Computed values

## amorphous InGaZnO4 (cooled at 270 K/ps), O atom (bonded to 1 In and 3 Zn; 2.69 Å from the defect) at an O vacancy holding two H (charge +2; as one H on metal and a hydroxyl; the missing O was bonded to 1 In, 1 Ga and 2 Zn; nearest metals Ga at 1.8 Å, In at 2.1 Å, Zn at 2.4 Å, Zn at 2.5 Å and In at 3.5 Å)
LAK on r2SCAN geometries results
remark: such values missed their lab check; a learned potential made the glass
¹⁷O NMR quadrupolar coupling parameter C_Q: 1.51 MHz